When the etch step (*O)Si(OH)3 + H2O(g) → *OH + Si(OH)4(g) (H2O breaking the last Si-O back bond, with a neighbouring group of the surface as the proton's relay; once the site has reacted with 1 H2O) on amorphous SiO2 surface with 4.1 OH nm⁻² (Si site, starting Si-O bonds (Å): 1.61, 1.62, 1.63, 1.64, cell 1.45 nm²) is calculated with rev-vdW-DF2//r2SCAN+rVV10 (remark: not checked against measurements; one patch of a glass that a learned potential made; one site of one small amorphous model; the surface is metastable, as it has a lower form), the adsorption energy of the unreacted molecule (negative = exothermic) is -0.74 eV.
We ran HSE06-D3(BJ)//r2SCAN+rVV10 on the etch step (*Si)2(*SiH)Si• + CHF3(g) → (*Si)2(*SiH)SiF + CHF2(g) (the dangling bond taking F from CHF3) on dimerized Si(100)-(2×1) with one terminal Si-H bond per dimer atom (cell area 1.18 nm²) (remark: not checked against measurements) and found that its adsorption energy of the pre-reaction complex (negative if exothermic) is -0.17 eV, its ΣE(isolated products) − ΣE(isolated reactants) is -0.22 eV, its reaction energy from separated reactants to adsorbed products is -0.37 eV and its E_des of the gaseous product is 0.15 eV.
We ran HSE06-D3(BJ)//r2SCAN+rVV10 on the etch step (*Ge)2(*GeBr)GeBr + H(g) → (*Ge)(*GeBr)GeHBr + *Ge• (H• breaking the Ge-Ge back bond) on dimerized Ge(100)-(2×1) with one terminal Ge-Br bond per dimer atom (cell area 1.28 nm²) (remark: not checked against measurements) and found that its adsorption energy of the pre-reaction complex (negative if exothermic) is -0.03 eV and its reaction energy ΔEr (product relative to isolated reactants) is -0.84 eV.